Simulation summary

monoclinic C3H9BrSn (space group P21/m, no. 11) / r²SCAN+D3(BJ) / average Br-site bond length (first coordination sphere): 2.587 Å
monoclinic GaNBr (space group C2/m, no. 12) / rVV10 / average Br-site bond length (first coordination sphere): 2.877 Å